crystal  case  theory  change in outward electric dipole moment per cell on forming the activated complex from the unreacted surface [e Å]  Hirshfeld atomic charge q of the Si reaction center at the transition state [e]  Hirshfeld atomic charge q of the H reaction center at the transition state [e]  change in outward dipole moment per cell from the pre-reaction to the post-reaction surface (any gaseous product removed) [e Å]
Si(100)-2×1 slab with the dangling bond of every dimer atom saturated by one H  reaction Si-H* + Ge2H6 → Si-GeH3* + GeH4 (ligand exchange on a hydrogen-ended surface; GeH3 = germyl), 1.18 nm² cell  r2SCAN+rVV10  0.06  0.08  -0.08  -0.12